Simulation summary

formula & functional & remark & harmonic free energy of adsorption at 10 Pa and 200 °C [eV] & harmonic free energy of adsorption at 10 Pa and 300 °C [eV] & harmonic free energy of adsorption at 10 Pa and 400 °C [eV] \\
\hline
adsorbed ZrF3 on the Al-terminated ZrAl3(110) slab in the D0₂₃ structure & rev-vdW-DF2 & this method missed its lab check on binding energies & -1.31 & -1.03 & -0.76 \\
CH3I adspecies on the Si termination of Mo5Si3(110) & r2SCAN+rVV10//rev-vdW-DF2 & the same calculation in rev-vdW-DF2 missed its lab check on binding energies & 0.15 & 0.37 & 0.60 \\
CH3I adsorbed on Si-terminated ZrSi2(021) (axes c < a < b) & r2SCAN+rVV10//rev-vdW-DF2 & the same calculation in rev-vdW-DF2 missed its lab check on binding energies & 0.39 & 0.61 & 0.83 \\
Al(CH3CH(CH2)CH3)2F adsorbed on Al-terminated Ni2Al3(10-11) & r2SCAN+rVV10//rev-vdW-DF2 & the same calculation in rev-vdW-DF2 missed its lab check on binding energies & -0.86 & -0.56 & -0.26 \\